With r2SCAN+rVV10, we obtain for GaMe3 adsorbed on GaN(0001), with OH on three in four of the top Ga atoms and H2O on the rest (molecular adsorbate, areal density 0.95 nm⁻²) (remark: the slab has an unscreened polarization field; the surface is metastable, as it has a lower form; a bond of the surface opens) a slab deformation energy of 0.18 eV, a molecular deformation energy on adsorption of 0.26 eV, an interaction energy between the deformed adsorbate and the deformed surface of -1.31 eV and a nonlocal dispersion component of E_ads of -0.35 eV. Calculations on tricarbonyl(trimethylenemethane)ruthenium adsorbed on a full inhibitor layer of bis(dimethylamino)dimethylsilane (bound by SiMe2(NMe2)2 + H* → SiC4H12N* + C2H7N; 2.0 per nm²), less one molecule per cell, on β-Si3N4(0001) with surface group densities of 6.0 nm⁻² (OH) and 6.0 nm⁻² (NH) (in-plane cell area 1.50 nm², pressure of the gas 10 Pa) with transition-state theory on rev-vdW-DF2//r2SCAN+rVV10 (remark: not checked against measurements; the slab has a lower form; with estimated vibrations) yield a log10 of the equilibrium fractional coverage by the intact molecule at 250 °C, ignoring reactions of -8.3. Calculations on an O atom (bonded to 2 In and 1 Ga; 2.64 Å from the defect) at interstitial H (charge +1; as a hydroxyl; nearest metals Zn at 2.4 Å, Zn at 2.5 Å, Ga at 2.6 Å, In at 2.7 Å and In at 2.8 Å) in a-InGaZnO (In:Ga:Zn = 4:2:3) with LAK on r2SCAN geometries (remark: such values missed their lab check; a learned potential made the glass) yield a ¹⁷O NMR quadrupolar coupling parameter C_Q of 4.62 MHz. With one-shot HSE06 on r2SCAN+rVV10 orbitals and geometries, we obtain for a slab model of the tetragonal Hf0.5Zr0.5O2 (112) surface (P42/nmc, free-standing, 8 cation layers) (orientation referred to a 3.6 Å × 3.6 Å × 5.2 Å cell, cation planes alternately Hf and Zr, 1 surface O per 37 Å² on each face replaced with 2 F apiece) (remark: not checked against measurements) a parent-crystal ΔE vs. bulk monoclinic (P21/c) of 125.9 meV per cation. With PBEsol on r2SCAN geometries, we obtain for vacancy-mediated aluminum diffusion in hexagonal MoP in P-6m2 (replacing phosphorus, with a phosphorus-site vacancy as its partner) (remark: not checked against measurements) a vacancy–solute binding energy, positive for attraction of -0.02 eV. Calculations on rhombohedral Hg in R-3m (geometry optimized at the r²SCAN level) with r2SCAN + SOC (remark: the lattice has imaginary phonons at 295 K in one or more functionals) yield an areal ballistic conductance for transport normal to the (0001) plane of 0.697 ×10¹⁵ S/m², an areal ballistic conductance for transport normal to the (10-10) plane of 0.565 ×10¹⁵ S/m², an areal ballistic conductance for transport normal to the (11-20) plane of 0.550 ×10¹⁵ S/m² and an areal ballistic conductance for transport normal to the (10-11) plane of 0.591 ×10¹⁵ S/m². With HSE06 at r2SCAN's lattice, we obtain for B on Si's site next to interstitial H in α-quartz SiO2 in P3221 (charge 0, C1 symmetry, local vibrational mode: the 3rd highest of 7) (remark: its lab check passed, but had no case like this) a harmonic vibrational frequency of 1351 cm^-1. With scalar-relativistic r2SCAN, we obtain for a pair of neutral As and Hf atoms in vacuum (lowest state found, referenced to the free atoms) (remark: not checked against measurements) a V(r = 0.8 Å) of 477.3 eV and a V(r = 0.9 Å) of 292.0 eV.